trigonal MgZrAu2Zn2 (space group P-3m1, #164) by r²SCAN => elastic constant (C11) 201 GPa, elastic constant (C12) 103 GPa, elastic constant (C13) 52.0 GPa, elastic constant (C33) 130 GPa, elastic constant (C44) 28.5 GPa, elastic constant (C14) 1.4 GPa